At the r2SCAN+rVV10 level, the reaction Y-O-H* + SiH(NMe2)3 → Y-O-SiH(NMe2)2* + HNMe2 (next cycle's ligand exchange; following O-H* + YCp3 → O-Y(C5H5)2* + CpH and then O-Y(C5H5)2* + H2O → O-Y(C5H5)(OH)* + CpH and then O-Y(C5H5)(OH)* + H2O → O-Y(OH)2* + CpH; the grafted Y is bonded to three O and one OH of the surface) on (101) surface of α-cristobalite SiO2 with 4.9 Q³ silanols per nm² (1.63 nm² supercell) (remark: a surface group had already gained or lost an atom, unlike in the equation; the reference surface relaxed to a lower form; the starting fragment isn't quite the equation's) shows a H-N distance at the transition state (a bond that the reaction forms) of 1.44 Å, a Si-O distance at the transition state (a bond that the reaction forms) of 1.76 Å, a O-H distance at the transition state (a bond that the reaction breaks) of 1.11 Å, a Si-N distance at the transition state (a bond that the reaction breaks) of 1.93 Å and a lower bound on the transition state's imaginary frequency of 820 cm-1. At the r2SCAN+rVV10 level, the reaction NMe2* + H* → HNMe2 (ligand's removal by adsorbed hydrogen; following HNMe2 → NMe2* + H*) on bare Ta(110) (1.23 nm² cell) shows a H-N distance at the transition state (a bond that the reaction forms) of 1.41 Å, a H-Ta distance at the transition state (a bond that the reaction breaks, shortest of 3) of 2.00 Å, a H-Ta distance at the transition state (a bond that the reaction breaks, longest of 3) of 2.64 Å, a N-Ta distance at the transition state (a bond that the reaction breaks, shorter of two) of 2.12 Å, a N-Ta distance at the transition state (a bond that the reaction breaks, longer of two) of 3.91 Å and a lower bound on the transition state's imaginary frequency of 1350 cm-1. At the r2SCAN+rVV10 level, the reaction N-Ta(NH2)2(NMe2)2* + NH3 → N-Ta(NH2)3(NMe2)* + HNMe2 (co-reactant's ligand exchange; following N-H* + Ta(NMe2)5 → N-Ta(NMe2)4* + HNMe2 and then N-Ta(NMe2)4* + NH3 → N-Ta(NH2)(NMe2)3* + HNMe2 and then N-Ta(NH2)(NMe2)3* + NH3 → N-Ta(NH2)2(NMe2)2* + HNMe2; the grafted Ta is bonded to one NH of the surface) on (0001)-oriented beta-Si3N4 with surface concentrations of 6.0 NH2/nm2 and 6.0 NH/nm2 (1.50 nm² supercell) shows a H-N distance at the transition state (a bond that the reaction forms) of 1.30 Å, a Ta-N distance at the transition state (a bond that the reaction forms) of 2.30 Å, a N-H distance at the transition state (a bond that the reaction breaks) of 1.27 Å, a Ta-N distance at the transition state (a bond that the reaction breaks) of 2.29 Å and a lower bound on the transition state's imaginary frequency of 1069 cm-1. At the r2SCAN+rVV10 level, the reaction N-H* + Ti(NMe2)4 → N-Ti(NMe2)3* + HNMe2 (first ligand exchange) on NH2-functionalized Si(100)-(2×1) with one NH2/H pair on each dimer, identically oriented throughout the row (1.18 nm² supercell) shows a H-N distance at the transition state (a bond that the reaction forms) of 1.31 Å, a Ti-N distance at the transition state (a bond that the reaction forms) of 2.34 Å, a N-H distance at the transition state (a bond that the reaction breaks) of 1.29 Å, a Ti-N distance at the transition state (a bond that the reaction breaks) of 2.11 Å and a lower bound on the transition state's imaginary frequency of 1219 cm-1. At the r2SCAN+rVV10 level, the reaction SiH3* → SiH2* + H* (decomposition of an adsorbed fragment; the group's H moves to a surface N atom that is two bonds from its site, and its Si atom bonds to a surface In atom that is three or more bonds from its site) at two bonded surface atoms (In-H and N-SiH3) on otherwise bare InN(10-10) (1.61 nm² surface cell) shows a H-N distance at the transition state (a bond that the reaction forms) of 1.41 Å, a Si-In distance at the transition state (a bond that the reaction forms) of 3.37 Å, a Si-H distance at the transition state (a bond that the reaction breaks) of 1.84 Å and a lower bound on the transition state's imaginary frequency of 1425 cm-1. According to r2SCAN+rVV10, the reaction N2H4 → NHNH2* + H* (dissociative adsorption) on bare Nb(110) facet (1.23 nm² surface cell) has a H-N distance at the transition state (a bond that the reaction breaks) of 1.27 Å and a lower bound on the transition state's imaginary frequency of 1162 cm-1.